Within derived from Berry phases for the Born charges (r²SCAN+U), trirutile WCr₂O₆ is found to have a max. principal BEC of W of 9.11 e.